DFT results

1. Sc2AlIn (Fm-3m): SevenNet-0 (machine-learned potential) volume 21.1 Å³ per atom
2. CdZnSSe (Pmm2): r²SCAN volume 24.0 Å³ per atom
3. GeBiTe2Se (C2), biaxially strained by +1% in the (001) plane, cell otherwise fixed: HSE06+D3(BJ) calculated band gap 0.48 eV
4. WAl (Fd-3m): r²SCAN lowest optical phonon at the zone centre (negative if imaginary) 157.0 cm⁻¹, electrons' mean free path at 300 K 15.72 nm
5. Nb3Sb (Pm-3n): rSCAN density of states within about 0.2 eV of the Fermi level 0.488 states/eV per atom
6. PbMgCd2TeSSe2 (P1): PET-OMat-S (machine-learned potential) bulk modulus 28 GPa
7. TiTaMoRh (F-43m): LDA mean Fermi velocity 3.617 10⁵ m/s
8. BaPbGe2O6 (Fm-3m): SCAN energy of formation -1.95 eV per atom
9. LaAgAl6 (P4/mmm): HSE (remark: doubtful: it includes the strain energy of another functional's geometry) energy of formation -0.28 eV per atom
10. TiPdGe (P-62m), +2.4% biaxial strain parallel to (0001): SevenNet-0 (machine-learned potential) (remark: without LO-TO splitting) top optical phonon 218 cm⁻¹
11. Sc2RhZn (P4/mmm): HSEsol (remark: doubtful) mean Fermi velocity 5.874 10⁵ m/s
12. AgAl2O3Br (Cm): optB88-vdW energy of formation -2.24 eV per atom
13. ZrAg5 (P-62m): r²SCAN volume 18.0 Å³ per atom
14. ScAgAlSn (Pmmm): GGA-PBEsol density of states within about 0.2 eV of the Fermi level 0.332 states/eV per atom, mean Fermi velocity 7.394 10⁵ m/s, shear modulus (Hill average) 46.25 GPa, Young's modulus (Hill average) 118.2 GPa, Drude plasma energy (mean over directions) 5.332 eV, resistivity times mean free path, ρλ (mean over directions) 14.11 10⁻¹⁶ Ω m²
15. tI16-B2CO: DD-r²SCANH calculated smallest direct gap 5.737 eV
16. In2Ga2AlAs5 (I-4m2), biaxially strained by +1.6% in the (001) plane, cell otherwise fixed: r²SCAN energy relative to the unstrained cell 5.733 meV/atom, mean in-plane stress, positive in tension 2.220 GPa
17. K2Cd2STe2 (C2/m): r²SCAN+D4 hole mass (harmonic mean over directions) 0.539 m_e
18. Zr2Ta2SiGe (Imma), +1% biaxial strain parallel to (001): r²SCAN lowest optical phonon at the zone centre (negative if imaginary) 62.88 cm⁻¹
19. Ca2BiSb2 (Immm), +2.4% biaxial strain in the (100) plane: HSE lowest optical phonon at the zone centre (negative if imaginary) 57.74 cm⁻¹
20. Ta3Nb2Au (P4/mmm): AM05 volume 17.5 Å³ per atom
21. SrGa2S2Se2 (Cccm): r²SCAN mean electron mass 0.43 electron masses
22. Mg2Sn2P3As (C2), +0.75% biaxial strain in the (001) plane: SOGGA energy relative to the unstrained cell 0.758 meV/atom, mean in-plane stress, positive in tension 0.649 GPa
23. NbMo2 (Fd-3m): SevenNet-l3i5 (machine-learned potential) longitudinal speed of sound in a polycrystal 5.854 km/s, transverse speed of sound in a polycrystal 2.315 km/s, elastic Debye temperature 301.7 K
24. CaTaVO6 (Cm): r²SCAN mean distance from V to its 5 nearest neighbours 1.867 Å, mean distance from Ta to its 5 nearest neighbours 1.959 Å